Within PBEsol, a Bi_Ge center (site 2 of 2) in tetragonal Ge2HfO8Zr in I-4, No. 82 (sublattice concentration 1/4) is found to have a total spin moment per cell of 0.912 μ_B and a maximum atom-resolved spin moment of 0.177 μ_B.
Ta3Si3C5 in Cm was studied in PBEsol, where its volume per atom equals 11 A^3/atom.
Within HSE06, a sheet of Bi4Te3S3 is found to have a computed band gap of 1.0 eV.
Within PBE, rhombohedral Co2Cu2Ni3 in R3m, No. 160 is found to have a density of states within about 0.2 eV of the Fermi energy of 1.035 states/eV per atom, a near-EF spin polarization of -65.93 % and a maximum atom-resolved spin moment of 1.774 μ_B.
Within PBEsol, orthorhombic CuGeTi (1 0 0) in Cmcm, No. 63 (7.5 Å thick film) (remark: doubtful: it includes the strain energy of another functional's geometry) is found to have a surface formation energy of 2.0 J/m².
Within LDA, MnBi2Se2Te2 in R-3m is found to have a conduction-band effective mass of 0.69 m_e.
Within PBE, the (110) surface of Na2LiGaAs2 in Cmce (9.2 Å film) is found to have an E_vac − E_CBM of 3.4 eV.
Within HSE06@PBE, W2Se3S in Cm is found to have a computed band gap of 1.4 eV.
tetragonal AlNO4 (1 0 0) in I-4, No. 82 (4.6 Å thick film) was studied in r²SCAN+rVV10, where its E_vac − E_CBM equals 4.6 eV.
hexagonal HfMoN2 (11-20) in P-6m2, No. 187 (9.1 Å thick film) was studied in PBEsol (remark: doubtful: it includes the strain energy of another functional's geometry), where its surface formation energy equals 1.6 J/m².
Within MACE-MPA-0 (machine-learned potential), orthorhombic CoCuO4 in Cmmm, No. 65 is found to have a B0 of 154 GPa.
Within WC, Al substituting for Zn (site 1 of 3) in Ag3Zn3Sn2 in Pm (under -0.5% of biaxial strain in the (010) plane (on the ordered crystal's own axes), 8.33% Al) is found to have a density of states within about 0.4 eV of the Fermi energy of 0.292 states/eV per atom.